- SnTi5N6 [C2/m]: PBEsol a 5.242 angstrom, unit cell dimension b 9.108 angstrom, lattice parameter c 5.252 angstrom, D_calc 6.198 g/cc, nearest-neighbor distance averaged over all atoms 2.132 angstrom, lattice angle β of the conventional cell 109.1 degrees
- In2Ga2AlP5 [Cm], -1% biaxial strain in the (010) plane: PBEsol a 13.04 angstrom, unit cell dimension b 3.993 angstrom, lattice parameter c 9.628 angstrom, D_calc 4.191 g/cc, nearest-neighbor distance averaged over all atoms 2.376 angstrom, shortest P–neighbor distance in the first coordination shell 2.329 angstrom